Relaxed structures from a DFT study of the aqueous cleavage of the Al-O bond of AlCl2(H2O)-OAl(OH)2(H2O) (a cluster model of Al2O3) by F⁻; 3 further explicit waters

They can include metastable forms and fragments. Learned potentials proposed many of the starting structures.

The reactants' complex (2 Al, 2 Cl, 1 F, 12 H and 8 O atoms, charge -1, singlet), relaxed in B3LYP-D4 in a continuum of water:
25
pbc="F F F"
O -0.346 3.024 -1.525
Al -0.271 1.762 -0.319
O -1.826 1.181 0.267
O 0.717 2.278 1.037
O 0.463 0.254 -1.03
Al -0.162 -0.923 -2.217
O -0.845 -2.238 -1.294
Cl 1.476 -1.578 -3.475
Cl -1.639 0.127 -3.41
F -0.475 -1.605 2.769
O 2.619 -0.553 0.179
O 1.574 0.168 2.549
O -1.942 -1.332 0.949
H -0.822 2.84 -2.345
H -2.467 1.809 0.626
H 1.205 0.961 2.083
H 1.508 2.8 0.847
H -1.271 -2.976 -1.753
H -1.557 -1.761 0.13
H 2.716 -1.513 0.091
H 1.318 -0.054 -0.571
H 0.813 -0.445 2.663
H 2.329 -0.396 1.12
H -1.16 -1.485 1.903
H -1.956 -0.346 0.726

The products' complex (2 Al, 2 Cl, 1 F, 12 H and 8 O atoms, charge -1, singlet), relaxed in B3LYP-D4 in a continuum of water:
25
pbc="F F F"
O -1.388 2.949 0.241
Al -0.853 1.351 0.686
O -0.553 1.045 2.391
O -1.991 0.258 -0.091
O 0.818 1.061 -0.023
Al 1.237 -2.481 -0.426
O 1.803 -1.212 0.624
Cl -0.867 -2.943 -0.08
Cl 2.393 -4.304 -0.239
F 1.391 -1.913 -2.033
O -1.931 0.658 -2.764
O 0.95 -1.03 3.207
O 0.803 0.742 -2.616
H -0.925 3.708 0.619
H -1.283 1.196 3.006
H 1.61 -0.696 3.833
H -1.793 -0.689 -0.02
H 1.588 -1.255 1.588
H 0.844 1.038 -1.037
H -2.026 0.534 -1.78
H 1.259 0.175 0.26
H 1.045 -0.205 -2.578
H -2.347 1.512 -2.953
H 0.393 -0.24 2.966
H -0.175 0.741 -2.778

An intermediate (2 Al, 2 Cl, 1 F, 12 H and 8 O atoms, charge -1, singlet), relaxed in B3LYP-D4 in a continuum of water:
25
pbc="F F F"
O 1.567 -0.216 2.079
Al 1.114 0.042 0.396
O 2.217 1.1 -0.481
O -0.419 1.083 0.418
O 0.741 -1.46 -0.346
Al -0.426 -2.208 -1.33
O -1.195 1.518 -2.029
Cl -2.208 -2.822 -0.192
Cl 0.35 -3.981 -2.333
F -1.031 -1.176 -2.571
O -2.279 -0.153 1.78
O 1.309 2.413 -2.641
O -0.485 -1.056 3.608
H 2.025 0.508 2.528
H 3.125 0.792 -0.607
H -1.181 0.665 0.939
H -0.779 1.304 -0.507
H -1.208 0.584 -2.325
H -0.337 1.876 -2.372
H -1.708 -0.494 2.518
H -2.439 -0.937 1.222
H 1.704 1.92 -1.869
H 1.696 2.005 -3.43
H 0.314 -0.742 3.101
H -0.467 -0.564 4.443

An intermediate (2 Al, 2 Cl, 1 F, 12 H and 8 O atoms, charge -1, singlet), relaxed in B3LYP-D4 in a continuum of water:
25
pbc="F F F"
O -2.461 0.088 2.013
Al -1.66 -0.202 0.491
O -1.639 1.322 -0.385
O -2.32 -1.432 -0.58
O 0.056 -0.681 0.894
Al 0.999 -0.419 2.372
O 0.592 2.705 0.328
Cl 3.028 -1.078 2.056
Cl 0.077 -1.469 4.019
F 1.013 1.251 2.724
O 2.281 1.54 -1.473
O -0.877 -1.366 -2.869
O 1.341 -1.023 -1.289
H -2.374 -0.565 2.72
H -1.668 1.279 -1.351
H -2.389 -2.336 -0.243
H 0.796 2.317 1.2
H 0.617 -1.136 -1.953
H -0.245 2.246 0.055
H 1.719 1.999 -0.794
H 3.188 1.611 -1.141
H -1.469 -1.457 -2.074
H -0.919 -2.222 -3.32
H 1.711 -0.116 -1.435
H 0.602 -0.858 0.034

An intermediate (2 Al, 2 Cl, 1 F, 12 H and 8 O atoms, charge -1, singlet), relaxed in B3LYP-D4 in a continuum of water:
25
pbc="F F F"
O 0.749 -2.486 -2.379
Al 0.919 -1.013 -1.453
O 2.408 -0.915 -0.501
O 0.642 0.367 -2.508
O -0.319 -0.848 -0.149
Al -0.368 -0.372 1.721
O 0.463 1.321 1.18
Cl -0.256 0.428 3.919
Cl -1.092 -2.507 2.345
F -2.02 0.243 1.481
O -0.331 2.4 -1.048
O -2.937 1.585 -0.624
O 1.475 -1.032 1.878
H 0.939 -3.322 -1.934
H 0.153 1.777 0.324
H -1.297 2.209 -0.998
H 1.186 0.483 -3.297
H 0.496 1.991 1.88
H -1.233 -0.94 -0.459
H -3.572 2.251 -0.322
H 0.029 1.719 -1.678
H -2.664 1.096 0.189
H 3.167 -1.456 -0.756
H 1.497 -1.945 2.208
H 1.966 -1.032 0.982

The products' complex (2 Al, 2 Cl, 1 F, 12 H and 8 O atoms, charge -1, singlet), relaxed in B3LYP-D4 in a continuum of water:
25
pbc="F F F"
O 1.332 1.392 -1.381
Al -0.423 1.645 -1.266
O -0.938 1.627 0.442
O -0.984 3.136 -1.988
O -1.105 0.137 -1.891
Al 0.963 -1.848 0.957
O -0.725 -1.637 0.01
Cl 1.433 -3.855 -0.148
Cl 2.973 -1.817 2.191
F 0.054 -2.593 2.262
O 0.67 -0.037 1.694
O -2.689 -0.286 1.298
O 1.86 -0.979 -0.54
H 1.925 2.071 -1.028
H -2.147 0.501 1.034
H -2.652 -0.304 2.266
H -0.645 3.377 -2.86
H -1.471 -1.328 0.586
H -0.849 -0.135 -2.783
H 1.476 0.418 1.983
H -0.788 -1.032 -0.792
H 1.989 -1.541 -1.319
H 0.078 0.638 1.234
H -1.002 2.478 0.898
H 1.667 -0.026 -0.858

The reactants' complex (2 Al, 2 Cl, 1 F, 12 H and 8 O atoms, charge -1, singlet), relaxed in B3LYP-D4 in a continuum of water:
25
pbc="F F F"
O -1.844 -1.794 0.844
Al -1.53 -1.085 -0.748
O -2.903 -0.512 -1.647
O -0.496 -2.122 -1.743
O -0.382 0.224 -0.294
Al 1.31 0.105 0.527
O 1.715 -1.507 -0.539
Cl 2.328 1.41 -1.138
Cl 3.283 -0.203 1.705
F -0.508 3.452 1.047
O -0.706 2.655 -1.392
O 0.899 1.598 1.628
O 0.451 -1.1 1.829
H -2.149 -2.709 0.905
H -3.589 -0.022 -1.175
H 0.998 -1.832 2.152
H -0.452 -1.481 1.565
H 0.93 -1.844 -1.092
H 2.463 -1.4 -1.147
H -0.672 3.073 -0.483
H 0.219 2.676 -1.693
H 1.648 1.946 2.135
H 0.269 2.425 1.359
H -0.728 -3.053 -1.865
H -0.553 1.1 -0.738

A reactant or product on its own (2 Al, 2 Cl, 6 H and 5 O atoms, singlet), relaxed in B3LYP-D4 in a continuum of water:
15
pbc="F F F"
O -2.29 -1.259 1.326
Al -0.716 -0.586 1.12
O -0.046 -0.225 2.669
O 0.404 -1.656 0.121
O -0.722 0.831 -0.04
Al 0.448 1.395 -1.314
O 1.242 -0.122 -1.676
Cl 1.769 2.876 -0.476
Cl -0.681 2.215 -2.953
H -2.8 -1.521 0.548
H 0.825 0.193 2.715
H 0.88 -1.161 -0.658
H 1.033 -2.251 0.562
H 2.134 -0.154 -2.049
H -1.479 1.426 0.107

A reactant or product on its own (2 Al, 2 Cl, 6 H and 5 O atoms, singlet), relaxed in B3LYP-D4 in a continuum of water:
15
pbc="F F F"
O -0.673 -0.764 1.14
Al -0.295 0.904 0.666
O 0.02 2.02 1.954
O -1.865 1.686 -0.012
O 0.741 0.772 -0.696
Al 1.369 -0.59 -1.51
O 0.858 -1.986 -0.408
Cl 0.511 -0.965 -3.463
Cl 3.527 -0.654 -1.649
H -0.864 -1.003 2.057
H 0.716 1.807 2.591
H -2.596 1.939 0.578
H -2.255 1.363 -0.843
H 0.174 -1.654 0.315
H 0.631 -2.877 -0.719
